Formula	Space group	System	Functional	Result
Sr₂CaO₃	P3̄m1	+2.4% biaxial strain in the (0001) plane, other dimensions held	GGA-PBE	average nearest-neighbor distance 2.570 angstrom; shortest bond length from Ca to its first coordination sphere 2.528 angstrom; maximum first-shell Ca–neighbour separation r_max 2.528 angstrom
HfPtS₄	-	2D slab, +1% biaxial strain in its plane	GGA-PBEsol	average nearest-neighbor distance 2.433 angstrom; out-of-plane distance between the outermost atoms 2.920 angstrom; shortest bond length from Hf to its first coordination sphere 2.540 angstrom; maximum first-shell Hf–neighbour separation r_max 2.546 angstrom